Computed values

BaSr5N3H3 (P31m)
functional: WC
remark: doubtful: it includes the strain energy of another functional's geometry
ΔE$_{mix}$ vs. P-3m1 Ba$_2$NH and P-3m1 Sr$_2$NH: 2.598 meV atom⁻¹